At the PET-OMat-S (machine-learned potential) level, HfAlC2 (110) in P4/mmm (film thickness 13.5 Å) shows an E_surf of 1.12 J/m². At the N12-SX level, La2STe2 (110) in Cmc21 (film thickness 8.7 Å) shows a calculated band gap E_g of 1.82 eV.